Within r2SCAN+rVV10, Al2RaCl8 (space group No. 13) is found to have an electron occupation of the 3p subshell per aluminum atom of 1.5, an electron occupation of the 3p subshell per chlorine atom of 5.5 and a centroid of the occupied Cl 3p PDOS (E_VBM = 0) of -1.30 eV.
Within r2SCAN, GaAu3Cu6 (space group No. 11) is found to have an electron occupation of the 3d subshell per copper atom of 9.8, an EF-referenced center of mass of the occupied Cu 3d partial DOS of -2.90 eV, an electron occupation of the 5d subshell per gold atom of 9.7, an EF-referenced center of mass of the occupied Au 5d partial DOS of -4.95 eV, an electron occupation of the 4s subshell per gallium atom of 1.3 and an EF-referenced center of mass of the occupied Ga 4s partial DOS of -7.00 eV.
AcBeGeH (space group P3m1) was studied in r2SCAN, where its electron occupation of the 6d subshell per actinium atom equals 2.0, its centroid of the occupied Ac 6d PDOS (E_VBM = 0) equals -3.00 eV, its electron occupation of the 5f subshell per actinium atom equals 0.4, its centroid of the occupied Ac 5f PDOS (E_VBM = 0) equals -2.75 eV, its electron occupation of the 4s subshell per germanium atom equals 1.1 and its centroid of the occupied Ge 4s PDOS (E_VBM = 0) equals -8.00 eV.
Within r2SCAN, ordered LaAg2In0.5Al1.5 (space group No. 115) is found to have an electron occupation of the 5d subshell per lanthanum atom of 2.1, an EF-referenced center of mass of the occupied La 5d partial DOS of -1.89 eV, an electron occupation of the 4f subshell per lanthanum atom of 0.1, an EF-referenced center of mass of the occupied La 4f partial DOS of -1.53 eV, an electron occupation of the 4d subshell per silver atom of 9.7 and an EF-referenced center of mass of the occupied Ag 4d partial DOS of -5.34 eV.
Rh4AsP (space group P4/mmm) was studied in r2SCAN, where its electron occupation of the 3p subshell per phosphorus atom equals 3.3 and its EF-referenced center of mass of the occupied P 3p partial DOS equals -5.67 eV.
SnGa3Pt12 (space group No. 123) was studied in r2SCAN, where its electron occupation of the 5d subshell per platinum atom equals 8.9, its EF-referenced center of mass of the occupied Pt 5d partial DOS equals -3.41 eV, its electron occupation of the 4s subshell per gallium atom equals 1.3, its EF-referenced center of mass of the occupied Ga 4s partial DOS equals -6.63 eV, its electron occupation of the 4p subshell per gallium atom equals 2.1 and its EF-referenced center of mass of the occupied Ga 4p partial DOS equals -4.92 eV.
Within r2SCAN+rVV10, Ca2Fr3At2Br5 (space group No. 139) is found to have an electron occupation of the 6p subshell per astatine atom of 5.7, a centroid of the occupied At 6p PDOS (E_VBM = 0) of -0.39 eV, an electron occupation of the 4p subshell per bromine atom of 5.8 and a centroid of the occupied Br 4p PDOS (E_VBM = 0) of -1.85 eV.
Cu2YbGe2 (space group No. 139) was studied in r2SCAN, where its electron occupation of the 4s subshell per germanium atom equals 1.3, its EF-referenced center of mass of the occupied Ge 4s partial DOS equals -9.17 eV, its electron occupation of the 4p subshell per germanium atom equals 3.2 and its EF-referenced center of mass of the occupied Ge 4p partial DOS equals -3.36 eV.
Within r2SCAN, FeMnSc2Ge2 (space group No. 72) is found to have an electron occupation of the 3d subshell per scandium atom of 1.9, an EF-referenced center of mass of the occupied Sc 3d partial DOS of -1.92 eV, an electron occupation of the 3d subshell per manganese atom of 5.7, an EF-referenced center of mass of the occupied Mn 3d partial DOS of -2.75 eV, an electron occupation of the 3d subshell per iron atom of 6.7 and an EF-referenced center of mass of the occupied Fe 3d partial DOS of -2.62 eV.
Within r2SCAN, Zn17ScY (space group No. 160) is found to have an electron occupation of the 4d subshell per yttrium atom of 3.1, an EF-referenced center of mass of the occupied Y 4d partial DOS of -2.17 eV, an electron occupation of the 3d subshell per scandium atom of 2.3, an EF-referenced center of mass of the occupied Sc 3d partial DOS of -1.56 eV, an electron occupation of the 3d subshell per zinc atom of 10 and an EF-referenced center of mass of the occupied Zn 3d partial DOS of -7.84 eV.
Within r2SCAN+rVV10, Bi4Mg2YBa2 (space group No. 12) is found to have an electron occupation of the 5p subshell per barium atom of 6.0, an EF-referenced center of mass of the occupied Ba 5p partial DOS of -13.93 eV, an electron occupation of the 4d subshell per yttrium atom of 1.9, an electron occupation of the 6s subshell per bismuth atom of 1.8, an EF-referenced center of mass of the occupied Bi 6s partial DOS of -10.49 eV and an electron occupation of the 6p subshell per bismuth atom of 4.5.
Within r2SCAN, Ta4Ti2C3Sb3 (space group No. 15) is found to have an electron occupation of the 3d subshell per titanium atom of 2.9, an EF-referenced center of mass of the occupied Ti 3d partial DOS of -2.75 eV, an electron occupation of the 5d subshell per tantalum atom of 4.0, an EF-referenced center of mass of the occupied Ta 5d partial DOS of -3.67 eV, an electron occupation of the 2p subshell per carbon atom of 3.3 and an EF-referenced center of mass of the occupied C 2p partial DOS of -4.67 eV.
Within r2SCAN+rVV10, La6SbSe2S3 (space group No. 12) is found to have an electron occupation of the 5d subshell per lanthanum atom of 2.1, an electron occupation of the 4f subshell per lanthanum atom of 0.2, an EF-referenced center of mass of the occupied La 4f partial DOS of -2.30 eV, an electron occupation of the 5s subshell per antimony atom of 1.4, an EF-referenced center of mass of the occupied Sb 5s partial DOS of -9.24 eV and an electron occupation of the 5p subshell per antimony atom of 3.6.
Within r2SCAN+rVV10, C11H11NO4 (space group No. 2) is found to have an electron occupation of the 2p subshell per carbon atom of 2.6, a centroid of the occupied C 2p PDOS (E_VBM = 0) of -5.26 eV, an electron occupation of the 1s subshell per hydrogen atom of 0.6, a centroid of the occupied H 1s PDOS (E_VBM = 0) of -6.20 eV, an electron occupation of the 2p subshell per oxygen atom of 4.8 and a centroid of the occupied O 2p PDOS (E_VBM = 0) of -3.68 eV.
Within r2SCAN+rVV10, TaGaOBr4 (space group No. 5) is found to have an electron occupation of the 4s subshell per gallium atom of 1.9, a centroid of the occupied Ga 4s PDOS (E_VBM = 0) of -3.08 eV, an electron occupation of the 4p subshell per gallium atom of 0.7, a centroid of the occupied Ga 4p PDOS (E_VBM = 0) of -2.80 eV, an electron occupation of the 5d subshell per tantalum atom of 2.7 and a centroid of the occupied Ta 5d PDOS (E_VBM = 0) of -3.98 eV.
Ni9Zr2Sc (space group No. 123) was studied in r2SCAN, where its electron occupation of the 3d subshell per scandium atom equals 2.1, its EF-referenced center of mass of the occupied Sc 3d partial DOS equals -2.45 eV, its electron occupation of the 4d subshell per zirconium atom equals 3.3, its EF-referenced center of mass of the occupied Zr 4d partial DOS equals -3.03 eV, its electron occupation of the 3d subshell per nickel atom equals 8.9 and its EF-referenced center of mass of the occupied Ni 3d partial DOS equals -1.81 eV.
Within r2SCAN, Ga2Mg2CaN4 (space group No. 8) is found to have an electron occupation of the 4s subshell per gallium atom of 0.8, a centroid of the occupied Ga 4s PDOS (E_VBM = 0) of -7.89 eV, an electron occupation of the 4p subshell per gallium atom of 1.0, a centroid of the occupied Ga 4p PDOS (E_VBM = 0) of -3.15 eV, an electron occupation of the 2p subshell per nitrogen atom of 4.6 and a centroid of the occupied N 2p PDOS (E_VBM = 0) of -1.92 eV.
Within r2SCAN, Zn5PtMg6 (space group No. 10) is found to have an electron occupation of the 5d subshell per platinum atom of 9.5, an EF-referenced center of mass of the occupied Pt 5d partial DOS of -3.50 eV, an electron occupation of the 3d subshell per zinc atom of 10 and an EF-referenced center of mass of the occupied Zn 3d partial DOS of -7.72 eV.
Within r2SCAN+rVV10, La6As3P2S (space group No. 12) is found to have an electron occupation of the 5d subshell per lanthanum atom of 1.9, an electron occupation of the 4f subshell per lanthanum atom of 0.2, an EF-referenced center of mass of the occupied La 4f partial DOS of -2.00 eV, an electron occupation of the 4s subshell per arsenic atom of 1.5, an EF-referenced center of mass of the occupied As 4s partial DOS of -10.20 eV and an electron occupation of the 4p subshell per arsenic atom of 3.8.
Within r2SCAN, Ir2Sr3O9 (space group No. 167) is found to have an electron occupation of the 5d subshell per iridium atom of 6.1, a centroid of the occupied Ir 5d PDOS (E_VBM = 0) of -5.05 eV, an electron occupation of the 2p subshell per oxygen atom of 4.9 and a centroid of the occupied O 2p PDOS (E_VBM = 0) of -3.18 eV.
Ga4In3 (space group No. 139) was studied in r2SCAN, where its electron occupation of the 5s subshell per indium atom equals 1.2, its EF-referenced center of mass of the occupied In 5s partial DOS equals -4.48 eV, its electron occupation of the 5p subshell per indium atom equals 1.7, its EF-referenced center of mass of the occupied In 5p partial DOS equals -3.95 eV, its electron occupation of the 4s subshell per gallium atom equals 1.3 and its EF-referenced center of mass of the occupied Ga 4s partial DOS equals -5.15 eV.
Y5ZnS4 (space group I4/m) was studied in r2SCAN, where its electron occupation of the 4d subshell per yttrium atom equals 2.2, its electron occupation of the 3d subshell per zinc atom equals 9.9, its EF-referenced center of mass of the occupied Zn 3d partial DOS equals -7.29 eV, its electron occupation of the 3p subshell per sulfur atom equals 4.7 and its EF-referenced center of mass of the occupied S 3p partial DOS equals -5.12 eV.
Within r2SCAN, Sn4FeMn (space group No. 97) is found to have an electron occupation of the 3d subshell per manganese atom of 5.8, an EF-referenced center of mass of the occupied Mn 3d partial DOS of -2.74 eV, an electron occupation of the 3d subshell per iron atom of 6.8, an EF-referenced center of mass of the occupied Fe 3d partial DOS of -2.53 eV, an electron occupation of the 5s subshell per tin atom of 1.6 and an EF-referenced center of mass of the occupied Sn 5s partial DOS of -7.15 eV.
ZnPbNaCl5 (space group No. 15) was studied in r2SCAN+rVV10, where its electron occupation of the 6s subshell per lead atom equals 2.0, its centroid of the occupied Pb 6s PDOS (E_VBM = 0) equals -5.95 eV, its electron occupation of the 6p subshell per lead atom equals 1.2, its electron occupation of the 3d subshell per zinc atom equals 10, its centroid of the occupied Zn 3d PDOS (E_VBM = 0) equals -4.92 eV and its electron occupation of the 3p subshell per chlorine atom equals 5.6.
Within r2SCAN+U, AgCuAlF6 (space group C2/c) is found to have an electron occupation of the 4d subshell per silver atom of 10, a centroid of the occupied Ag 4d PDOS (E_VBM = 0) of -0.65 eV, an electron occupation of the 3d subshell per copper atom of 9.1, a centroid of the occupied Cu 3d PDOS (E_VBM = 0) of -4.32 eV, an electron occupation of the 3p subshell per aluminum atom of 0.5 and a centroid of the occupied Al 3p PDOS (E_VBM = 0) of -5.77 eV.
InPd2Mg3La3 (space group No. 189) was studied in r2SCAN, where its electron occupation of the 5s subshell per indium atom equals 1.4, its EF-referenced center of mass of the occupied In 5s partial DOS equals -5.93 eV, its electron occupation of the 5p subshell per indium atom equals 3.2 and its EF-referenced center of mass of the occupied In 5p partial DOS equals -1.96 eV.
Within r2SCAN, Pd14ScY (space group No. 123) is found to have an electron occupation of the 4d subshell per yttrium atom of 2.0, an EF-referenced center of mass of the occupied Y 4d partial DOS of -2.99 eV, an electron occupation of the 3d subshell per scandium atom of 1.6, an EF-referenced center of mass of the occupied Sc 3d partial DOS of -2.61 eV, an electron occupation of the 4d subshell per palladium atom of 9.3 and an EF-referenced center of mass of the occupied Pd 4d partial DOS of -2.51 eV.
Within r2SCAN, ZnPt3Y2Si4 (space group No. 115) is found to have an electron occupation of the 3p subshell per silicon atom of 3.0 and an EF-referenced center of mass of the occupied Si 3p partial DOS of -4.14 eV.
Ga4Au3Ca2Ge (space group No. 115) was studied in r2SCAN, where its electron occupation of the 5d subshell per gold atom equals 9.6, its EF-referenced center of mass of the occupied Au 5d partial DOS equals -5.29 eV, its electron occupation of the 4s subshell per gallium atom equals 1.3, its EF-referenced center of mass of the occupied Ga 4s partial DOS equals -6.50 eV, its electron occupation of the 4p subshell per gallium atom equals 2.5 and its EF-referenced center of mass of the occupied Ga 4p partial DOS equals -3.36 eV.
Within r2SCAN, Mg2Sc2Y3 (space group No. 65) is found to have an electron occupation of the 4d subshell per yttrium atom of 2.3, an EF-referenced center of mass of the occupied Y 4d partial DOS of -1.01 eV, an electron occupation of the 3d subshell per scandium atom of 1.8 and an EF-referenced center of mass of the occupied Sc 3d partial DOS of -0.81 eV.
Zr4ScN5 (space group No. 87) was studied in r2SCAN, where its electron occupation of the 3d subshell per scandium atom equals 1.5, its EF-referenced center of mass of the occupied Sc 3d partial DOS equals -4.21 eV, its electron occupation of the 4d subshell per zirconium atom equals 2.4, its EF-referenced center of mass of the occupied Zr 4d partial DOS equals -4.31 eV, its electron occupation of the 2p subshell per nitrogen atom equals 4.2 and its EF-referenced center of mass of the occupied N 2p partial DOS equals -5.12 eV.
Within r2SCAN+rVV10, TaPaBaS6 (space group No. 163) is found to have an electron occupation of the 3p subshell per sulfur atom of 4.6 and a centroid of the occupied S 3p PDOS (E_VBM = 0) of -1.80 eV.